DFT results

Calculations on a v_In[0] center (site 1 of 4) in In4TeS3 (No. 6) (32-atom supercell, referenced to the pure elements) with DFT-PBEsol yield a formation energy of 2.99 eV.

Calculations on a v_Pd[0] center in ZnPdLa2 (No. 11) (32-atom supercell, referenced to the pure elements) with DFT (r2SCAN) yield a formation energy of 2.26 eV.

Calculations on a v_Y[0] center in Ga2CuRh4Y (No. 123) (32-atom supercell, referenced to the pure elements) with DFT-PBEsol yield a formation energy of 3.90 eV.

With DFT-PBEsol, we obtain for a v_Al[0] center in Al2Pd8Hf (No. 71) (33-atom supercell, referenced to the pure elements) a formation energy of 3.61 eV.

Calculations on a neutral W vacancy (site 1 of 2) in TiNbW4N6 (Pmm2) (48-atom cell, from the pure elements) with vdW-DF3-opt1 (remark: doubtful: it includes the strain energy of another functional's geometry) yield a formation energy of -1.31 eV.

With r²SCAN+D4, we obtain for a v_O[0] center (next to 2 Ca and 3 In) in In2CaO4 (No. 63) (28-atom supercell, referenced to the pure elements) a formation energy of 4.93 eV.

With BEEF-vdW, we obtain for a v_Zn[0] center in Zn4MoZr (No. 216) (24-atom supercell, referenced to the pure elements) a formation energy of 1.67 eV.

Calculations on a neutral K vacancy (12-fold site) in K3BiAs6Se12 (P-3) (44-atom cell, from the pure elements) with DFT-PBEsol yield a formation energy of 3.22 eV.

Calculations on a v_C[0] center in Zr4C2SiSn (No. 187) (32-atom supercell, referenced to the pure elements) with vdW-DF3-opt2 (remark: doubtful: it includes the strain energy of another functional's geometry) yield a formation energy of 3.21 eV.

With DFT-PBEsol, we obtain for a Se_As[0] center in a sheet of MnAsSe4 (36-atom supercell, referenced to the pure elements) a formation energy of 0.61 eV.

Calculations on a v_Au[0] center in BiAuSr (No. 186) (24-atom supercell, referenced to the pure elements) with DFT-PBEsol (remark: doubtful) yield a formation energy of 0.71 eV.

With DFT-PBEsol, we obtain for a P_Sb[0] center in AlInPSb (No. 156) (36-atom supercell, referenced to the pure elements) a formation energy of -0.79 eV.

Calculations on a Pt_i[0] center in ZnPt5As (No. 123) (28-atom supercell, referenced to the pure elements) with hybrid DFT (HSE06) (remark: doubtful: it includes the strain energy of another functional's geometry) yield a formation energy of 2.51 eV.

With MACE-MPA-0 (machine-learned potential), we obtain for a neutral Y vacancy in YAu2Al2 (I4/mmm) (25-atom cell, from the pure elements) a formation energy of 3.51 eV.

Calculations on a neutral S vacancy (site 2 of 5) in Cd4Zn2S5Te (P3m1) (36-atom cell, from the pure elements) with DFT (r2SCAN) yield a formation energy of 3.11 eV.

With DFT (r2SCAN), we obtain for a v_O[0] center in Lu5Ge3O (No. 193) (36-atom supercell, referenced to the pure elements) a formation energy of 6.15 eV.

With hybrid DFT (HSE06), we obtain for a neutral Na-on-K antisite in KNa2 (P63/mmc) (36-atom cell, K-rich) (remark: doubtful: it includes the strain energy of another functional's geometry) a formation energy of 0.19 eV.

Calculations on a neutral I interstitial in CdSn2I6 (C2/m) (27-atom cell, from the pure elements) with PET-OMAD-S (machine-learned potential) (remark: doubtful: it includes the strain energy of another functional's geometry) yield a formation energy of 0.60 eV.

Calculations on a neutral O vacancy (site 4 of 6) in Rb3VCO8 (Cm) (26-atom cell, from the pure elements) with DFT-PBEsol yield a formation energy of 4.63 eV.

With PET-MAD-S 1.6 (machine-learned potential), we obtain for a v_Ti[0] center in TaTi4N4 (No. 87) (36-atom supercell, referenced to the pure elements) a formation energy of 3.64 eV.

Calculations on a v_Hf[0] center (next to 3 S and 3 Se) in TiHf2SSe5 (No. 156) (36-atom supercell, referenced to the pure elements) with rVV10 (remark: doubtful: the cell, or its vacuum, may be too small for this result) yield a formation energy of 6.06 eV.

Calculations on a neutral Ca vacancy (next to 10 Ca and 2 Mg) in Ca5Mg (P-62m) (36-atom cell, Mg-rich) with PET-OMat-S (machine-learned potential) yield a formation energy of 0.85 eV.

With PET-MAD-S 1.6 (machine-learned potential), we obtain for a N_i[0] center in Al2CuMo (No. 65) (32-atom supercell, referenced to the pure elements) a formation energy of -0.14 eV.

Calculations on an O_i[0] center in MgBa2F6 (No. 164) (27-atom supercell, referenced to the pure elements) with hybrid DFT (HSE06) (remark: doubtful: it includes the strain energy of another functional's geometry) yield a formation energy of 3.57 eV.

Calculations on a neutral Sr vacancy in Sr2Ru3O8 (C2/m) (26-atom cell, from the pure elements) with PET-OMat-S (machine-learned potential) yield a formation energy of 5.52 eV.

With optB88-vdW, we obtain for a Sn_In[0] center in SnInNi3S2 (No. 166) (28-atom supercell, referenced to the pure elements) (remark: doubtful: it includes the strain energy of another functional's geometry) a formation energy of 0.21 eV.

With DFT-PBEsol, we obtain for a v_As[0] center in Si3As4 (No. 215) (28-atom cell, As-rich growth conditions) a formation energy of 2.09 eV.

Calculations on a neutral Hf vacancy in ScHfCo4 (F-43m) (24-atom cell, from the pure elements) with DFT (r2SCAN) (remark: doubtful: the cells may be in different spin or electronic states, so their differences needn't come from the stated change) yield a formation energy of -0.51 eV.

Calculations on a neutral Ag vacancy (site 1 of 3) in Pt3Ag5 (P4/mmm) (32-atom cell, Pt-rich) with DFT (r2SCAN) yield a formation energy of 0.71 eV.

Calculations on a Li_i[0] center in Al4SrBaO8 (No. 44) (28-atom supercell, referenced to the pure elements) with DFT-PBEsol yield a formation energy of 1.43 eV.

Calculations on a v_Au[0] center in Sn3AuPd4Ba2 (No. 115) (40-atom supercell, referenced to the pure elements) with PET-MAD-S 1.6 (machine-learned potential) yield a formation energy of 0.98 eV.

With DFT (r2SCAN), we obtain for a neutral Ge vacancy (site 4 of 7) in SnGe11 (R3) (48-atom cell, Sn-rich) a formation energy of 2.57 eV.